DFT results

Calculations on the boron–tin neutral-atom pair in isolation (lowest potential curve found, separated-atom asymptote set to zero) with scalar-relativistic MP2 (remark: not checked against measurements) yield an interaction potential at an internuclear distance of 0.125 Å of 11357.6 eV, an interaction potential at an internuclear distance of 0.15 Å of 8279.5 eV, an interaction potential at an internuclear distance of 0.2 Å of 4883.7 eV, an interaction potential at an internuclear distance of 0.25 Å of 3073.4 eV, an interaction potential at an internuclear distance of 0.3 Å of 2019.2 eV and an interaction potential at an internuclear distance of 0.35 Å of 1386.6 eV.
With scalar-relativistic Hartree-Fock, we obtain for the chromium–palladium neutral-atom pair in isolation (lowest potential curve found, separated-atom asymptote set to zero) (remark: not checked against measurements) an interaction potential at an internuclear distance of 2 Å of 1.604 eV and an interaction potential at an internuclear distance of 2.2 Å of 0.627 eV.
With scalar-relativistic LDA, we obtain for an isolated pair of neutral V and W atoms (lowest electronic state found, relative to the separate atoms) (remark: not checked against measurements) an interaction potential at an internuclear distance of 0.7 Å of 643.2 eV, an interaction potential at an internuclear distance of 0.8 Å of 360.0 eV and an interaction potential at an internuclear distance of 0.9 Å of 204.2 eV.
With scalar-relativistic MP2, we obtain for the antimony–osmium neutral-atom pair in isolation (lowest potential curve found, separated-atom asymptote set to zero) (remark: not checked against measurements; lacks spin-orbit coupling, which matters here) an interaction potential at an internuclear distance of 1.8 Å of 5.320 eV, an interaction potential at an internuclear distance of 2 Å of -0.758 eV and an interaction potential at an internuclear distance of 2.2 Å of -2.682 eV.
With scalar-relativistic ωB97M-V, we obtain for an isolated pair of neutral Mg and Zn atoms (lowest electronic state found, relative to the separate atoms) (remark: not checked against measurements) an interaction potential at an internuclear distance of 1.1 Å of 39.07 eV, an interaction potential at an internuclear distance of 1.2 Å of 26.75 eV, an interaction potential at an internuclear distance of 1.3 Å of 19.00 eV, an interaction potential at an internuclear distance of 1.4 Å of 13.90 eV, an interaction potential at an internuclear distance of 1.5 Å of 10.39 eV and an interaction potential at an internuclear distance of 1.6 Å of 7.833 eV.
With scalar-relativistic Hartree-Fock, we obtain for the helium–platinum neutral-atom pair in isolation (lowest potential curve found, separated-atom asymptote set to zero) (remark: not checked against measurements) an interaction potential at an internuclear distance of 0.35 Å of 703.4 eV, an interaction potential at an internuclear distance of 0.4 Å of 495.6 eV, an interaction potential at an internuclear distance of 0.45 Å of 355.2 eV and an interaction potential at an internuclear distance of 0.5 Å of 258.4 eV.
With scalar-relativistic MP2, we obtain for the carbon–cesium neutral-atom pair in isolation (lowest potential curve found, separated-atom asymptote set to zero) (remark: not checked against measurements) an interaction potential at an internuclear distance of 1 Å of 70.08 eV, an interaction potential at an internuclear distance of 1.1 Å of 44.95 eV, an interaction potential at an internuclear distance of 1.2 Å of 28.52 eV, an interaction potential at an internuclear distance of 1.3 Å of 17.98 eV, an interaction potential at an internuclear distance of 1.4 Å of 11.27 eV and an interaction potential at an internuclear distance of 1.5 Å of 6.998 eV.
Calculations on an isolated pair of neutral Mg and Ru atoms (lowest electronic state found, relative to the separate atoms) with scalar-relativistic CCSD(T) (remark: not checked against measurements) yield an interaction potential at an internuclear distance of 0.7 Å of 346.9 eV, an interaction potential at an internuclear distance of 0.8 Å of 220.8 eV, an interaction potential at an internuclear distance of 0.9 Å of 142.1 eV, an interaction potential at an internuclear distance of 1 Å of 91.09 eV, an interaction potential at an internuclear distance of 1.1 Å of 58.06 eV and an interaction potential at an internuclear distance of 1.2 Å of 37.15 eV.